Computed values

[HSE06+BSE] SrZnSi2O6 in R-3: Eb (lowest direct exciton) = 0.667 eV, refractive index at λ = 589 nm from the Bethe–Salpeter equation = 1.782
[PET-OMat-S (machine-learned potential)] FePd2Se2 in Ibam, no. 72, -0.8% uniaxial strain along [010]: energy relative to the unstrained structure = 0.362 meV/atom, uniaxial stress (tension positive) = -0.902 GPa
[MS2] Fe6ZnSi in P-6m2, no. 187: calculated band gap = 0.0 eV
[DFT-r2SCAN] Rb2AuCuSe2 in C2/m: arithmetic mean of the Voigt and Reuss shear moduli = 7.34 GPa, Young's modulus E in the Hill approximation = 19.27 GPa, ν_VRH = 0.314, longitudinal sound speed in the polycrystalline material = 2.386 km/s, shear sound speed (polycrystalline) = 1.243 km/s